{"compound": "SnGe", "space_group": "F-43m", "system": "+4.5% biaxial strain in the (001) plane", "method": "TM", "calculated energy gap [eV]": 0.00}